r2SCAN run on Ru₂LaSi₂ in I4/mmm finished: density of states within about 0.2 eV of the Fermi energy = 0.389 states/eV per atom
r2SCAN run on Sn₂Ni₄MgSr in R3̄m, on the lattice of SrMgPd4Sn2 (remark: doubtful: a control may not isolate what it is meant to, or may not be quite as described) finished: density of states within about 0.2 eV of the Fermi energy = 0.617 states/eV per atom
HSE03 run on Mn₂GeAl in P4/mmm finished: density of states within about 0.2 eV of the Fermi energy = 0.503 states/eV per atom, spin polarisation of the electronic states near the Fermi level = -56.22 %, largest local magnetic moment (spin contribution) = 3.205 Bohr magnetons
LDA run on Zn₄Co₃ in R3̄m (remark: doubtful: the cells may differ in a second way, such as a distortion that only some of them made, so their differences needn't come from the stated change) finished: density of states within about 0.2 eV of the Fermi energy = 1.122 states/eV per atom
HSE06 run on PtCo₄Nb in F4̄3m, +3% biaxial strain in the (001) plane finished: density of states within about 0.2 eV of the Fermi energy = 0.354 states/eV per atom, spin polarisation of the electronic states near the Fermi level = -61.02 %, largest local magnetic moment (spin contribution) = 2.120 Bohr magnetons
LDA run on PbAg₈ in I4/mmm (remark: doubtful) finished: density of states within about 0.2 eV of the Fermi energy = 0.224 states/eV per atom
optB88-vdW run on GaInAsSb in P4/mmm finished: density of states within about 0.2 eV of the Fermi energy = 0.626 states/eV per atom, average Fermi velocity = 7.615 10⁵ m/s
TM run on ZrGa in Cmcm, on the lattice of ZrSi finished: density of states within about 0.2 eV of the Fermi energy = 0.574 states/eV per atom, average Fermi velocity = 4.291 10⁵ m/s
optB88-vdW run on FeCuCaGe₂ in I4̄m2, -2.4% biaxial strain in the (001) plane (remark: not the ground state) finished: density of states within about 0.2 eV of the Fermi energy = 0.739 states/eV per atom, spin polarisation of the electronic states near the Fermi level = -24.61 %, largest local magnetic moment (spin contribution) = 1.743 Bohr magnetons
HSE06 run on CsCl-type AlIr, +0.75% biaxial strain in the (111) plane (remark: doubtful) finished: density of states within about 0.2 eV of the Fermi energy = 0.153 states/eV per atom, average Fermi velocity = 6.341 10⁵ m/s
r²SCAN+SOC run on AlZn₄Ag₅ in P4/mmm finished: density of states within about 0.2 eV of the Fermi energy = 0.224 states/eV per atom
r2SCAN run on W3Mo2Ru3 in Pm finished: density of states within about 0.2 eV of the Fermi energy = 0.946 states/eV per atom